Calculated properties

r2SCAN meta-GGA gives Mn4N3 (space group P4/mmm, No. 123) a net magnetic moment of 0.08 μB per atom.

HSE06 hybrid DFT predicts that Cu2O5Sc2 (space group Pna2_1, No. 33) has a computed band gap of 3.51 eV.

r2SCAN meta-GGA gives MnSiTm (space group Pnma, No. 62) a formation energy of -0.68 eV per atom.

PBEsol+DMFT at 600 K, paramagnetic predicts that CuNi3O6 (space group P-1, No. 2) (double counting: following, bands: pbesol, kelvin: 600) has a paramagnet's gap by DMFT of 0.0 eV, a paramagnet's largest lasting local moment along one axis by DMFT of 0.97 μB and a largest instantaneous local moment along one axis by DMFT of 1.40 μB.

r2SCAN meta-GGA gives MoO6Sc2 (space group P4_2/mnm, No. 136) a net magnetic moment of 0.00 μB per atom.

r2SCAN meta-GGA gives rock-salt calcium selenide a shear modulus of 36 GPa and a Young's modulus of 88 GPa.

HISS gives BaO2Sr (space group R-3m, No. 166) a computed band gap by HISS of 4.65 eV and a computed excess of the least direct gap over the band gap by HISS of 0.00 eV.

r2SCAN+D4 gives BiGeTe3 (space group R-3, No. 148) a volume of 34.4 Å³ per atom.

r2SCAN meta-GGA gives Fe3Al2B2 (space group Cmmm) a formation energy of -0.27 eV per atom.

HSE06 hybrid DFT gives Mn3Ga2O8 (space group C2/m) a computed least direct gap of 3.07 eV.

HSE06 hybrid DFT gives Ba4Fe4O11 (space group P1) a computed band gap of 1.84 eV.

r2SCAN meta-GGA gives C4Ta3Zr (space group I4/mmm, No. 139) a formation energy of -0.78 eV per atom.

r2SCAN+rVV10 predicts that the (121) surface of YVO3 (space group Pnma) has a surface energy of 1.70 J/m².

r2SCAN meta-GGA predicts that V4SiSe4S4 (space group F-43m) has a shear modulus of 40 GPa and a Young's modulus of 97 GPa.

HSE06+D3 predicts that Hg2PI (space group Pnma) has a computed least direct gap of 2.22 eV, a density of 7.50 g/cm³ and an energy above competing phases of 26 meV/atom.

GGA-PBEsol gives InTi2V (space group P4/mmm, No. 123) a density of 6.55 g/cm³, an energy above competing phases of -6 meV/atom and a states at Fermi level of 0.95 per eV per atom.